First-principles data

| Formula | Case | Functional | Remark | ²H quadrupole coupling constant C_Q [MHz] | Electric-field-gradient (EFG) asymmetry η |
|---|---|---|---|---|---|
| non-crystalline Ga-Zn oxide of metal composition Ga:Zn = 1:1 | H atom (neighbours Ga at 1.55 Å (which has 3 O); nearest O at 2.71 and 2.83 Å) at an O vacancy holding one H (charge +1; as H on metal; the missing O was bonded to 3 Ga; nearest metals Ga at 1.9 Å, Ga at 2.4 Å, Ga at 2.8 Å, Zn at 2.9 Å and Zn at 3.4 Å) | DFT (r2SCAN) | such values missed their lab check, which had only other elements; a learned potential made the glass | 0.078 | 0.02 |
| amorphous indium gallium zinc oxide with an atomic ratio of In:Ga:Zn = 2:3:1 | H atom (neighbours Zn at 1.67 Å (which has 4 O), Ga at 2.04 Å (4 O), In at 2.17 Å (5 O), In at 2.32 Å (6 O); nearest O at 2.40 and 2.42 Å) at interstitial H (charge -1; as H on metal; nearest metals Zn at 1.7 Å, Ga at 2.0 Å, In at 2.2 Å, In at 2.3 Å and Zn at 2.9 Å) | LAK on r²SCAN geometries | such values missed their lab check, which had only other elements; a learned potential made the glass; usually not the lowest form at this charge | 0.039 | 0.18 |
| amorphous indium gallium zinc oxide with an atomic ratio of In:Ga:Zn = 2:1:3 | H atom (of a hydroxyl; nearest O at 0.981 and 1.82 Å; its O has Zn at 2.02 Å (which has 5 O), In at 2.17 Å (6 O), Zn at 2.18 Å (5 O)) at interstitial H (charge +1; as a hydroxyl; nearest metals Zn at 2.4 Å, Ga at 2.4 Å, In at 2.4 Å, Zn at 2.6 Å and In at 2.7 Å) | LAK on r²SCAN geometries | such values missed their lab check, which had only other elements; a learned potential made the glass; includes a lasting rearrangement of the glass | 0.240 | 0.08 |
| a-InGaZnO4 (low density, 5.53 g/cc) | H atom (neighbours Zn at 1.59 Å (which has 2 O), Zn at 1.94 Å (2 O); nearest O at 2.79 and 2.85 Å) at an O vacancy holding one H (charge -1; as H on metal; the missing O was bonded to 1 Ga and 2 Zn; nearest metals Zn at 1.2 Å, Zn at 1.8 Å, Ga at 1.9 Å, Zn at 3.3 Å and Ga at 3.8 Å) | LAK on r²SCAN geometries | such values missed their lab check, which had only other elements; a learned potential made the glass; it may ionize in a larger cell; metals trap two of the electrons, and in HSE06 such forms are almost never as stable as charge +1 | 0.053 | 0.44 |
| amorphous indium gallium zinc oxide with an atomic ratio of In:Ga:Zn = 3:1:2 | H atom (neighbours In at 1.96 Å (which has 5 O), In at 2.25 Å (5 O), In at 2.37 Å (5 O); nearest O at 2.64 and 2.67 Å) at an O vacancy holding two H (charge +2; as one H on metal and a hydroxyl; the missing O was bonded to 4 In; nearest metals In at 2.1 Å, In at 2.3 Å, In at 2.3 Å, In at 2.6 Å and Ga at 3.5 Å) | HSE06 on r²SCAN geometries | such values missed their lab check, which had only other elements; a learned potential made the glass | 0.028 | 0.25 |
| amorphous In-Ga oxide (In:Ga = 1:1) | H atom (of a hydroxyl; nearest O at 1.040 and 1.44 Å; its O has Ga at 1.89 Å (which has 4 O), In at 2.16 Å (5 O), In at 2.61 Å (6 O)) at interstitial H (charge +1; as a hydroxyl; nearest metals Ga at 2.4 Å, Ga at 2.7 Å, In at 2.8 Å, In at 2.8 Å and In at 2.8 Å) | DFT (r2SCAN) | such values missed their lab check, which had only other elements; a learned potential made the glass | 0.117 | 0.10 |
| non-crystalline In-Zn oxide of metal composition In:Zn = 2:1 | H atom (of a hydroxyl; nearest O at 0.983 and 1.78 Å; its O has In at 2.27 Å (which has 6 O), In at 2.31 Å (4 O), In at 2.32 Å (6 O)) at interstitial H (charge -1; as a hydroxyl; nearest metals Zn at 2.4 Å, In at 2.6 Å, In at 2.7 Å, Zn at 2.8 Å and In at 2.9 Å) | LAK on r²SCAN geometries | such values missed their lab check, which had only other elements; a learned potential made the glass; it may ionize in a larger cell; metals trap two of the electrons, and in HSE06 such forms are almost never as stable as charge +1; includes a lasting rearrangement of the glass | 0.236 | 0.06 |
| non-crystalline In-Ga oxide of metal composition In:Ga = 1:2 | H atom (neighbours In at 1.77 Å (which has 5 O); nearest O at 2.38 and 2.50 Å) at interstitial H (charge -1; as H on metal; nearest metals In at 1.8 Å, Ga at 2.3 Å, Ga at 2.5 Å, In at 3.0 Å and In at 3.1 Å) | DFT (r2SCAN) | such values missed their lab check, which had only other elements; a learned potential made the glass; usually not the lowest form at this charge | 0.056 | 0.04 |
| non-crystalline Ga-Zn oxide of metal composition Ga:Zn = 1:5 | H atom (neighbours Ga at 1.64 Å (which has 3 O), Zn at 1.74 Å (3 O); nearest O at 2.60 and 2.80 Å) at an O vacancy holding two H (charge 0; as two H on metals; the missing O was bonded to 1 Ga and 3 Zn; nearest metals Ga at 1.6 Å, Zn at 2.1 Å, Zn at 2.2 Å, Zn at 3.0 Å and Zn at 3.5 Å) | DFT (r2SCAN) | such values missed their lab check, which had only other elements; a learned potential made the glass; includes a lasting rearrangement of the glass | 0.063 | 0.46 |
| non-crystalline In-Zn oxide of metal composition In:Zn = 1:3 | H atom (neighbours Zn at 1.59 Å (which has 3 O), Zn at 1.88 Å (4 O); nearest O at 2.40 and 2.59 Å) at an O vacancy with one H 3.9 Å away (charge -1; as H on metal; the missing O was bonded to 1 In and 3 Zn; the metals nearest to the vacant site are Zn at 1.5 Å, Zn at 1.7 Å, Zn at 1.8 Å, Zn at 2.6 Å and Zn at 2.9 Å) | HSE06 on r²SCAN geometries | such values missed their lab check, which had only other elements; a learned potential made the glass; metals trap two of the electrons, and in HSE06 such forms are almost never as stable as charge +1 | 0.082 | 0.07 |
| amorphous indium gallium zinc oxide with an atomic ratio of In:Ga:Zn = 5:1:3 | H atom (of a hydroxyl; nearest O at 0.975 and 2.03 Å; its O has Zn at 2.20 Å (which has 5 O), In at 2.25 Å (6 O), In at 2.32 Å (5 O), In at 2.46 Å (6 O)) at interstitial H (charge +1; as a hydroxyl; nearest metals Zn at 2.6 Å, In at 2.6 Å, In at 2.7 Å, In at 2.7 Å and In at 2.8 Å) | HSE06 on r²SCAN geometries | such values missed their lab check, which had only other elements; a learned potential made the glass | 0.265 | 0.01 |
| amorphous In-Ga oxide (In:Ga = 3:1) | H atom (neighbours In at 1.97 Å (which has 5 O), In at 2.00 Å (5 O); nearest O at 2.77 and 2.78 Å) at an O vacancy holding one H (charge +1; as H on metal; the missing O was bonded to 3 In; nearest metals In at 2.2 Å, In at 2.5 Å, In at 2.6 Å, In at 2.8 Å and Ga at 3.0 Å) | LAK on r²SCAN geometries | such values missed their lab check, which had only other elements; a learned potential made the glass | 0.038 | 0.36 |